formula  symmetry  case  method  result  measured
beta′-Mg7Y  -  no spin  r²SCAN  density ρ 2.27 g/cm^3; atomization energy per atom 2.06 eV atom⁻¹; electronic density of states at the Fermi level N(EF) 0.519 per eV per atom  -
monoclinic Ba3In2O4Y  P2_1/m, monoclinic  -  PBEsol  density ρ 5.94 g/cm^3; E_hull (compound itself excluded from the hull) 57 meV per atom; electronic density of states at the Fermi level N(EF) 0.07 per eV per atom  -
diamond cubic Si  Fd-3m  -  r²SCAN  density ρ 2.31 g/cm^3; E_hull (compound itself excluded from the hull) 0 meV per atom; atomization energy per atom 4.67 eV atom⁻¹  density = 2.33 g/cm³ (cubic, 298 K), cohesive energy = 4.63 eV per atom (0 K)
tetragonal CoSiY  P4/nmm, tetragonal  -  r²SCAN  density ρ 5.55 g/cm^3; E_hull (compound itself excluded from the hull) -37 meV per atom; atomization energy per atom 5.22 eV atom⁻¹; electronic density of states at the Fermi level N(EF) 0.45 per eV per atom  -
NiCd2  Fd-3m  -  r²SCAN  density ρ 9.27 g/cm^3; atomization energy per atom 2.23 eV atom⁻¹; electronic density of states at the Fermi level N(EF) 0.616 per eV per atom  -
tetragonal Cu2Li2NbNi9Sb4  I4/mmm, tetragonal  -  r²SCAN  density ρ 8.22 g/cm^3; E_hull (compound itself excluded from the hull) 61 meV per atom; atomization energy per atom 4.07 eV atom⁻¹; electronic density of states at the Fermi level N(EF) 0.46 per eV per atom  -
orthorhombic S2SeSnZr  Pnma, orthorhombic  -  r2SCAN+rVV10  density ρ 4.72 g/cm^3; E_hull (compound itself excluded from the hull) 10 meV per atom; atomization energy per atom 4.90 eV atom⁻¹  -
Ta3C2  R3m  -  r²SCAN  density ρ 14.73 g/cm^3; E_hull (compound itself excluded from the hull) 112 meV per atom; atomization energy per atom 8.42 eV atom⁻¹; electronic density of states at the Fermi level N(EF) 0.40 per eV per atom  -